[ωB97M-V/SMD//B3LYP-D4] aqueous cleavage of the Hf-O bond of Hf(OH)3-OY(OH)2(H2O) (a cluster model of doped or mixed HfO2) by F⁻, 3 added explicit waters, c(etchant) = 1 mol/L, via initial addition of the new group to the metal (remark: this method missed its lab check; the metal has fewer neighbors than in many solids, so may react far more easily than its film; the metal may hold too few waters; ωB97M-V's barriers on metals are below measured ones; forms with a further bridge, which can be much lower, were left out): gas-phase electronic component of the free-energy barrier at 25 °C = 24.5 kJ/mol, continuum solvation correction ΔΔG_solv to the free-energy barrier at 25 °C = 34.1 kJ/mol, ΔZPVE term in ΔG‡ (25 °C) = -0.7 kJ/mol, thermal enthalpy term in the activation free energy at 25 °C = -1.5 kJ/mol, activation entropy term −TΔS‡ at 25 °C = 2.0 kJ/mol
[ωB97M-V/SMD//B3LYP-D4] silicon–hydrogen bond hydrolysis by liquid water for silicon modeled as a SiH(SiH3)2-H cluster, associative route in pure H₂O, 3 explicit waters in addition to the reactants (remark: this method missed its lab check): gas-phase electronic component of the free-energy barrier at 25 °C = 123.8 kJ/mol, continuum solvation correction ΔΔG_solv to the free-energy barrier at 25 °C = -36.2 kJ/mol, ΔZPVE term in ΔG‡ (25 °C) = -5.5 kJ/mol, thermal enthalpy term in the activation free energy at 25 °C = -3.6 kJ/mol, activation entropy term −TΔS‡ at 25 °C = 49.4 kJ/mol
[ωB97M-V/SMD//B3LYP-D4] aqueous cleavage of the Si-O bond of Si(CH3)2-O in the ring Si(CH3)2O(SiH2O)2 (a cluster model of a low-k organosilicate) by water, microsolvated by 3 additional waters, in pure water, direct adduct-free channel (remark: this method missed its lab check): gas-phase electronic component of the free-energy barrier at 25 °C = 149.9 kJ/mol, continuum solvation correction ΔΔG_solv to the free-energy barrier at 25 °C = -63.7 kJ/mol, ΔZPVE term in ΔG‡ (25 °C) = 0.0 kJ/mol, thermal enthalpy term in the activation free energy at 25 °C = -0.7 kJ/mol, activation entropy term −TΔS‡ at 25 °C = 46.0 kJ/mol
[ωB97M-V/SMD//B3LYP-D4] the aqueous oxidation of the Si-Si bond of SiH2(OH)-SiF3 (a cluster model of silicon) by H2O2, 3 further explicit waters, etchant at 1 mol/L, multistep oxidation (remark: this method missed its lab check): gas-phase electronic component of the free-energy barrier at 25 °C = -38.6 kJ/mol, continuum solvation correction ΔΔG_solv to the free-energy barrier at 25 °C = 28.3 kJ/mol, ΔZPVE term in ΔG‡ (25 °C) = 2.9 kJ/mol, thermal enthalpy term in the activation free energy at 25 °C = -3.7 kJ/mol, activation entropy term −TΔS‡ at 25 °C = 61.6 kJ/mol
[ωB97M-V/SMD//B3LYP-D4] the aqueous cleavage of the Ge-Ge bond of Ge(GeH3)2F-GeH3 (a cluster model of germanium) by F⁻, 3 further explicit waters, etchant at 1 mol/L, associative path (remark: this method missed its lab check; ωB97M-V's barriers for Ge and SiGe are far above those from measured etch rates): gas-phase electronic component of the free-energy barrier at 25 °C = 0.4 kJ/mol, continuum solvation correction ΔΔG_solv to the free-energy barrier at 25 °C = 76.0 kJ/mol, ΔZPVE term in ΔG‡ (25 °C) = -5.8 kJ/mol, thermal enthalpy term in the activation free energy at 25 °C = -3.1 kJ/mol, activation entropy term −TΔS‡ at 25 °C = 63.6 kJ/mol
[ωB97M-V/SMD//B3LYP-D4] aqueous Si–N bond cleavage in Si(NH2)(OH)2-NHSiH3 (Si3N4 cluster model) by H2O with the assistance of H3PO4, explicit solvation by 3 further H2O, 1 mol dm⁻³ etchant, by an associative mechanism (remark: this method missed its lab check; probably overstates the barrier, as another protonated group would leave first; ωB97M-V's Si-N barriers are far below those from measured etch rates): gas-phase electronic component of the free-energy barrier at 25 °C = 60.7 kJ/mol, continuum solvation correction ΔΔG_solv to the free-energy barrier at 25 °C = -2.3 kJ/mol, ΔZPVE term in ΔG‡ (25 °C) = -11.3 kJ/mol, thermal enthalpy term in the activation free energy at 25 °C = 0.5 kJ/mol, activation entropy term −TΔS‡ at 25 °C = -2.5 kJ/mol
[ωB97M-V/SMD//B3LYP-D4] Si(NH2)3-N(SiH3)2 + 2 HF reaction in water (Si–N cleavage, silicon nitride cluster model), 1 M pre-complexed etchant, +3 explicit H2O, associative route (remark: this method missed its lab check; probably overstates the barrier, as another protonated group would leave first; another path, with a much lower barrier, may be taken instead; ωB97M-V's Si-N barriers are far below those from measured etch rates): gas-phase electronic component of the free-energy barrier at 25 °C = 64.7 kJ/mol, continuum solvation correction ΔΔG_solv to the free-energy barrier at 25 °C = 26.2 kJ/mol, ΔZPVE term in ΔG‡ (25 °C) = -14.5 kJ/mol, thermal enthalpy term in the activation free energy at 25 °C = -2.0 kJ/mol, activation entropy term −TΔS‡ at 25 °C = 5.1 kJ/mol
[ωB97M-V/SMD//B3LYP-D4] the aqueous cleavage of the Si-Si bond of SiH2F-SiH3 (a cluster model of silicon) by water, 3 further explicit waters, in pure water, associative path (remark: this method missed its lab check; the vibrations don't confirm a saddle): gas-phase electronic component of the free-energy barrier at 25 °C = 133.3 kJ/mol, continuum solvation correction ΔΔG_solv to the free-energy barrier at 25 °C = -79.5 kJ/mol, ΔZPVE term in ΔG‡ (25 °C) = -2.2 kJ/mol, thermal enthalpy term in the activation free energy at 25 °C = -1.2 kJ/mol, activation entropy term −TΔS‡ at 25 °C = 41.5 kJ/mol